DFT results

Calculations on a Cl atom (in Cl3W; bonded to W, and to 3 Mo of the surface) of the adsorbed product of the step WCl4* → WCl3* + Cl* (earlier: WCl5 dissociates at its bond to Cl) on adsorbate-free Mo(110) (coverage 0.89 per nm²) with r2SCAN+rVV10 (remark: the product may have lower forms) yield a bonded Cl–W distance of 2.51 angstrom, a minimum adsorbate–substrate bond length d(Cl–Mo) of 2.71 angstrom, a distance from Cl to the farthest surface Mo atom bonded to it of 2.75 angstrom and a height z (z = 0 at the top heavy atom of the adsorbate-free surface) of 2.2 angstrom.
With r2SCAN+rVV10, we obtain for a Cl atom (in Cl5W; bonded to W, and to Rh of the surface; one of 3 alike) of reacted WCl6 (split into Cl5W (on Rh) and Cl (on Rh)) on adsorbate-free Rh(111) (coverage 1.01 per nm²) (remark: other products may be lower) a bonded Cl–W distance of 2.40 angstrom, a r(Cl_ads–Rh_surf) of 2.37 angstrom and a height z (z = 0 at the top heavy atom of the adsorbate-free surface) of 2.5 angstrom.
Calculations on a Cl atom (in Cl5W; bonded to W, and to Ir of the surface; one of 4 alike) of reacted WCl6 (split into Cl5W (on Ir) and Cl (on Ir)) on adsorbate-free Ir(111) (coverage 0.98 per nm²) with r2SCAN+rVV10 (remark: other products may be lower) yield a bonded Cl–W distance of 2.54 angstrom, a r(Cl_ads–Ir_surf) of 2.39 angstrom and a height z (z = 0 at the top heavy atom of the adsorbate-free surface) of 2.4 angstrom.